Computed values

DFT (LDA) predicts that a BaTiO3-based perovskite alloy with 3 Nd on the Ba sublattice and 3 Al on the Ti sublattice per 8 formula units (one special quasirandom structure, stress-free geometry, space group P1, pseudocubic a ≤ b ≤ c, mechanically clamped single domain at 0 K) (remark: the same calculation in r2SCAN+rVV10 missed its lab check; functionals disagree over twofold along one direction; the cell is polar, so this may be a frozen ferroelectric's response) has a smallest principal static dielectric constant εs,min of 52.2, an intermediate principal static dielectric constant of 113 and a largest principal zero-frequency dielectric constant of 146.